Simulation summary

| Formula | Space group | Case | Theory | Electron work function [eV] |
|---|---|---|---|---|
| Ru2AgCu3 | Amm2, #38 | (010) slab, slab thickness = 6.3 Å | HISS | 4.52 |
| Sr2CaZn9 | C2/m | (100) surface, 13.5 Å film | HISS | 2.86 |